Simulation summary

Task: estimate the DFT (LDA) result for diplatinum silicide [I4/mmm].
Answer: shear modulus G 78 GPa and Young's modulus 211 GPa